First-principles data

crystal  space group  system  functional  remark  smallest-magnitude principal value of the ⁹¹Zr hyperfine tensor [MHz]  ⁹¹Zr principal hyperfine coupling constant of intermediate magnitude [MHz]  largest-magnitude principal value of the ⁹¹Zr hyperfine tensor [MHz]
monoclinic zirconium oxide  -  Y$_{\mathrm{Zr}}$-Cl$_{\mathrm{O}}$ pair, charge -1, spin 1/2, on the O site with 3 Zr at a mean 2.09 Å, about C1 symmetry, nucleus: Zr with 7 O at 2.00 to 2.34 Å, 3.29 Å from the atom with the most spin  HSE06  hardly checked against measurements for such a metal; much of the isotropic part may be the PAW potential's error; the isotropic part is numerically unsure by about 3 MHz; the orbital term is left out, and may be large; the isotropic part lacks core polarization  3.29  4.35  5.36
HfZrO4  Pc  Sc on Hf's site next to interstitial H, polar orthorhombic phase, Hf and Zr in alternate (001) planes, charge -1, spin 1/2, about C1 symmetry, nucleus: Zr with 7 O at 2.04 to 2.29 Å, 3.55 Å from the atom with the most spin  HSE06  hardly checked against measurements for such a metal; this charge is never the stable one; much of the isotropic part may be the PAW potential's error; the isotropic part is numerically unsure by about 3 MHz; the orbital term is left out, and may be large; the isotropic part lacks core polarization  -9.28  -10.5  -11.7